Computed values

- RbNaTl2Cl8 (rubidium sodium thallium chloride) (#82): r2SCAN with spin–orbit coupling valence-band spin splitting 0.00 meV, conduction-band spin splitting 0.00 meV
- SrGa2As2O7 (#155): r2SCAN with spin–orbit coupling valence-band spin splitting 0.00 meV, conduction-band spin splitting 5 meV
- Ba3P4O13 (barium tetrapolyphosphate) (#2): r2SCAN with spin–orbit coupling valence-band spin splitting 0.00 meV, valence-band spin-splitting coefficient α 0.00 eV Å, conduction-band spin splitting 0.00 meV, spin-splitting coefficient αCB 0.00 eV Å
- C14H10F2O4S2 (#2): r2SCAN with spin–orbit coupling valence-band spin splitting 0.00 meV, valence-band spin-splitting coefficient α 0.00 eV Å, conduction-band spin splitting 0.00 meV, spin-splitting coefficient αCB 0.00 eV Å
- CsLiLaCl5 (cesium lithium lanthanum chloride) (#15): r2SCAN with spin–orbit coupling valence-band spin splitting 0.00 meV, valence-band spin-splitting coefficient α 0.00 eV Å, conduction-band spin splitting 0.00 meV, spin-splitting coefficient αCB 0.00 eV Å
- Li2BaHfS4 (lithium barium hafnium sulfide) (#121): r2SCAN with spin–orbit coupling valence-band spin splitting 0.00 meV, valence-band spin-splitting coefficient α 0.06 eV Å, conduction-band spin splitting 81 meV
- C24H26Cl2N4O12 (#13): r2SCAN with spin–orbit coupling valence-band spin splitting 0.00 meV, valence-band spin-splitting coefficient α 0.00 eV Å, conduction-band spin splitting 0.00 meV, spin-splitting coefficient αCB 0.00 eV Å
- Ba2CdTe2F2 (#115): r2SCAN with spin–orbit coupling valence-band spin splitting 0.00 meV, valence-band spin-splitting coefficient α 0.13 eV Å, conduction-band spin splitting 8 meV, spin-splitting coefficient αCB 0.26 eV Å
- spinel cadmium thioindate: r2SCAN with spin–orbit coupling valence-band spin splitting 0.00 meV, valence-band spin-splitting coefficient α 0.00 eV Å, conduction-band spin splitting 0.00 meV, spin-splitting coefficient αCB 0.00 eV Å
- La(CO3)F (lanthanum carbonate fluoride) (#189): r2SCAN with spin–orbit coupling valence-band spin splitting 0.00 meV, conduction-band spin splitting 0.00 meV
- CsKPtF6 (cesium potassium platinum fluoride) (#163): r2SCAN with spin–orbit coupling valence-band spin splitting 0.00 meV, valence-band spin-splitting coefficient α 0.00 eV Å, conduction-band spin splitting 0.00 meV, spin-splitting coefficient αCB 0.00 eV Å
- Ba2OSe (#31): r2SCAN with spin–orbit coupling valence-band spin splitting 0.00 meV, conduction-band spin splitting 0.00 meV
- C6H14Cl2N8Sn (P21/c): r2SCAN with spin–orbit coupling valence-band spin splitting 0.00 meV, valence-band spin-splitting coefficient α 0.00 eV Å, conduction-band spin splitting 0.00 meV, spin-splitting coefficient αCB 0.00 eV Å
- K2ZnSe2 (potassium zinc selenide) (#72): r2SCAN with spin–orbit coupling valence-band spin splitting 0.00 meV, valence-band spin-splitting coefficient α 0.00 eV Å, conduction-band spin splitting 0.00 meV, spin-splitting coefficient αCB 0.00 eV Å
- BiInSe3 (bismuth indium selenide) (#160): r2SCAN with spin–orbit coupling valence-band spin splitting 140 meV, valence-band spin-splitting coefficient α 1.0 eV Å, conduction-band spin splitting 140 meV, spin-splitting coefficient αCB 1.6 eV Å
- NaLi2TlCl6 (sodium lithium thallium chloride) (#146): r2SCAN with spin–orbit coupling valence-band spin splitting 32 meV, conduction-band spin splitting 0.00 meV
- SrB2C2 (I4/mcm): r2SCAN with spin–orbit coupling valence-band spin splitting 0.00 meV, valence-band spin-splitting coefficient α 0.00 eV Å, conduction-band spin splitting 0.00 meV, spin-splitting coefficient αCB 0.00 eV Å
- AgIn5Se8 (silver indium selenide) (#111): r2SCAN with spin–orbit coupling valence-band spin splitting 0.00 meV, conduction-band spin splitting 0.00 meV, spin-splitting coefficient αCB 0.06 eV Å
- PbAc2MgO6 (lead actinium magnesium oxide) (#14): r2SCAN with spin–orbit coupling valence-band spin splitting 0.00 meV, valence-band spin-splitting coefficient α 0.00 eV Å, conduction-band spin splitting 0.00 meV, spin-splitting coefficient αCB 0.00 eV Å
- C8H11Cl2NPtSe (#2): r2SCAN with spin–orbit coupling valence-band spin splitting 0.00 meV, valence-band spin-splitting coefficient α 0.00 eV Å, conduction-band spin splitting 0.00 meV, spin-splitting coefficient αCB 0.00 eV Å
- C16H8F2N2O2 (#14): r2SCAN with spin–orbit coupling valence-band spin splitting 0.00 meV, valence-band spin-splitting coefficient α 0.00 eV Å, conduction-band spin splitting 0.00 meV, spin-splitting coefficient αCB 0.00 eV Å
- (NH4)2MoO4 (C2/m): r2SCAN with spin–orbit coupling valence-band spin splitting 0.00 meV, valence-band spin-splitting coefficient α 0.00 eV Å, conduction-band spin splitting 0.00 meV, spin-splitting coefficient αCB 0.00 eV Å
- Rb3HSe2O8 (C2/c): r2SCAN with spin–orbit coupling valence-band spin splitting 0.00 meV, valence-band spin-splitting coefficient α 0.00 eV Å, conduction-band spin splitting 0.00 meV, spin-splitting coefficient αCB 0.00 eV Å
- Rb2AuAsS4 (#11): r2SCAN with spin–orbit coupling valence-band spin splitting 0.00 meV, valence-band spin-splitting coefficient α 0.00 eV Å, conduction-band spin splitting 0.00 meV, spin-splitting coefficient αCB 0.00 eV Å
- Na3Sc2SbS6 (#12): r2SCAN with spin–orbit coupling valence-band spin splitting 0.00 meV, valence-band spin-splitting coefficient α 0.00 eV Å, conduction-band spin splitting 0.00 meV, spin-splitting coefficient αCB 0.00 eV Å
- C12H12BrP (#12): r2SCAN with spin–orbit coupling valence-band spin splitting 0.00 meV, valence-band spin-splitting coefficient α 0.00 eV Å, conduction-band spin splitting 0.00 meV, spin-splitting coefficient αCB 0.00 eV Å
- CsScCl2F2 (#123): r2SCAN with spin–orbit coupling valence-band spin splitting 0.00 meV, valence-band spin-splitting coefficient α 0.00 eV Å, conduction-band spin splitting 0.00 meV, spin-splitting coefficient αCB 0.00 eV Å
- CsRbK2H4 (cesium rubidium potassium hydride) (#139): r2SCAN with spin–orbit coupling valence-band spin splitting 0.00 meV, valence-band spin-splitting coefficient α 0.00 eV Å, conduction-band spin splitting 0.00 meV, spin-splitting coefficient αCB 0.00 eV Å
- La2Cu2O2SeS (#99): r2SCAN with spin–orbit coupling valence-band spin splitting 0.00 meV, conduction-band spin splitting 0.00 meV
- Tl2HAsO4 (P1): r2SCAN with spin–orbit coupling valence-band spin splitting 0.00 meV, valence-band spin-splitting coefficient α 0.08 eV Å, conduction-band spin splitting 80 meV
- Rb2Ac2HfS6 (rubidium actinium hafnium sulfide) (#12): r2SCAN with spin–orbit coupling valence-band spin splitting 0.00 meV, valence-band spin-splitting coefficient α 0.00 eV Å, conduction-band spin splitting 0.00 meV, spin-splitting coefficient αCB 0.00 eV Å
- C3H5NS2 (#2): r2SCAN with spin–orbit coupling valence-band spin splitting 0.00 meV, valence-band spin-splitting coefficient α 0.00 eV Å, conduction-band spin splitting 0.00 meV, spin-splitting coefficient αCB 0.00 eV Å